DFT results

Zn4NiAgGa2 (P4/mmm, no. 123) was studied in r2SCAN, where its formation energy equals 0.0 eV per atom.